DFT results

Crystal  System  Functional  Remark  Result
ZnO (space group P63mc) doped with 2.6×10²¹ cm⁻³ As (6.25% of the Zn sublattice)  periodic array of neutral dopants, at the undoped r2SCAN lattice, site symmetry m  r²SCAN  not checked against measurements  Δ(E<sub>F</sub> − E<sub>CBM</sub>) on switching on spin-orbit coupling for the pristine host in the rigid-band approximation (RBA) at the same n-type carrier density 0.000 eV
N-doped ZnTe (F-43m, 6.25% of Te sites substituted, 1.1×10²¹ cm⁻³)  periodic array of neutral dopants, at the undoped r2SCAN+rVV10 lattice  r²SCAN  not checked against measurements  Δ(E<sub>V</sub> − E<sub>F</sub>) due to SOC for the undoped host with rigid bands at the same hole concentration p 0.173 eV
cubic BN (F-43m) doped with Be on 1.56% of the B sites (1.3×10²¹ cm⁻³)  periodic array of neutral dopants, at the undoped r2SCAN lattice  r²SCAN  not checked against measurements  Δ(E<sub>V</sub> − E<sub>F</sub>) due to SOC for the undoped host with rigid bands at the same hole concentration p 0.007 eV
anatase TiO<sub>2</sub> (I41/amd) containing 9.1×10²⁰ cm⁻³ substitutional W on Ti sites (3.12% site fraction)  periodic array of neutral dopants, at the undoped r2SCAN lattice  r²SCAN  not checked against measurements  Δ(E<sub>F</sub> − E<sub>CBM</sub>) on switching on spin-orbit coupling for the pristine host in the rigid-band approximation (RBA) at the same n-type carrier density 0.000 eV